First-principles data

r²SCAN run on Li2AlBS4 (I-4) finished: mean electron mass = 0.45 m_e
r2SCANh run on Pb16PdZr3Ti12O48 (P4mm) finished: calculated band gap with spin-orbit coupling = 1.98 eV, density = 7.96 g/cm³, energy above competing phases = 30 meV/atom
r²SCAN run on Zr6GeSi (Amm2), (0 1 3) facet finished: surface energy = 1.6 J/m2
r²SCAN run on Ti2GeN (P63/mmc), dilute solid solution of oxygen finished: heat of solution of O on N's site = -3.48 eV, heat of solution of O on N's site at saturation = 0.87 eV, change of volume by one atom of O on N's site = 0.2 Å³
r²SCAN run on BaAl3O(BO3)3 (P213) finished: density = 2.91 g/cm³, cohesive energy = 6.49 eV/atom
r²SCAN run on Ta2VCdP2S2 (R-3m) finished: shear modulus = 38 GPa, Young's modulus = 99 GPa
r2SCAN+rVV10 run on Cs2Ge2SiO7 (P1) finished: energy of formation = -2.2 eV/atom
HSE06 (on a learned potential's structures, which DFT didn't relax again where its forces were small, with any size correction from that potential's own relaxations, and in HSE06's lattice) run on Mg6PtO8 (Cmcm), ion: Cu, by: interstitial, directions: 1 finished: migration barrier for interstitial Cu along the easiest path, by HSE06 = 4.43 eV